compound	symmetry	theory	result	experimental value
cubic perovskite BaZrO3	-	hybrid DFT (HSE06)	electronic contribution to the dielectric constant 4.25; lowest optical phonon frequency ω_opt(Γ) 100 cm⁻¹; max. Gamma-point phonon frequency (incl. LO/TO splitting) 696 cm⁻¹	electronic permittivity 4
thenardite (Na2SO4)	No. 70	DFT (r2SCAN)	electronic contribution to the dielectric constant 2.19; wavenumber of the softest optical phonon 86 cm⁻¹; max. Gamma-point phonon frequency (incl. LO/TO splitting) 1201 cm⁻¹; 1/ε∞ − 1/ε_0 0.268	-
PbI2	No. 59	DFT (r2SCAN)	electronic contribution to the dielectric constant 5.90	PbI2 (P-3m1): electronic permittivity 5.9 (along c, infrared reflectivity)
RbVMoO6	No. 1	hybrid DFT (HSE06)	electronic contribution to the dielectric constant 3.89; lowest optical phonon frequency ω_opt(Γ) 39 cm⁻¹; max. Gamma-point phonon frequency (incl. LO/TO splitting) 1024 cm⁻¹; maximum principal value of the molybdenum Born effective charge tensor 9.82 e; greatest of the three principal refractive indices 2.03	-
CuC4N3	Cc	DFT (r2SCAN)	electronic contribution to the dielectric constant 2.97; lowest optical phonon frequency ω_opt(Γ) 27 cm⁻¹; max. Gamma-point phonon frequency (incl. LO/TO splitting) 2304 cm⁻¹	-
NaInTe2	No. 140	DFT (r2SCAN)	electronic contribution to the dielectric constant 8.19	-
MgMoO4	No. 63	DFT (r2SCAN)	electronic contribution to the dielectric constant 3.23; lowest optical phonon frequency ω_opt(Γ) 113 cm⁻¹; max. Gamma-point phonon frequency (incl. LO/TO splitting) 1010 cm⁻¹	-
Ra2LaI2Br5	No. 11	DFT (r2SCAN)	electronic contribution to the dielectric constant 3.90	-
Na2(NO2)(NO3)	No. 1	DFT (r2SCAN)	electronic contribution to the dielectric constant 2.10; lowest optical phonon frequency ω_opt(Γ) 51 cm⁻¹; max. Gamma-point phonon frequency (incl. LO/TO splitting) 1469 cm⁻¹; mean polar phonon frequency 74 cm⁻¹	-
AgSbP2S6	R-3	DFT (r2SCAN)	electronic contribution to the dielectric constant 6.86; lowest optical phonon frequency ω_opt(Γ) 15 cm⁻¹; max. Gamma-point phonon frequency (incl. LO/TO splitting) 588 cm⁻¹	-
BaZnF4	Cmc21	DFT (r2SCAN)	electronic contribution to the dielectric constant 2.41; lowest optical phonon frequency ω_opt(Γ) 53 cm⁻¹; max. Gamma-point phonon frequency (incl. LO/TO splitting) 499 cm⁻¹; mean polar phonon frequency 81 cm⁻¹	-
CaCN2	No. 194	DFT (r2SCAN)	electronic contribution to the dielectric constant 3.19; lowest optical phonon frequency ω_opt(Γ) 34 cm⁻¹; max. Gamma-point phonon frequency (incl. LO/TO splitting) 2222 cm⁻¹	-
RbBe2(BO3)F2	No. 155	DFT (r2SCAN)	electronic contribution to the dielectric constant 2.20	-
t-LaVO4	-	DFT (r2SCAN)	electronic contribution to the dielectric constant 3.91; lowest optical phonon frequency ω_opt(Γ) 84 cm⁻¹; max. Gamma-point phonon frequency (incl. LO/TO splitting) 942 cm⁻¹	-
HgTeO3	No. 4	DFT (r2SCAN)	electronic contribution to the dielectric constant 5.13	-
Sr2CdMoO6	No. 12	DFT (r2SCAN)	electronic contribution to the dielectric constant 4.72; lowest optical phonon frequency ω_opt(Γ) 70 cm⁻¹; max. Gamma-point phonon frequency (incl. LO/TO splitting) 796 cm⁻¹	-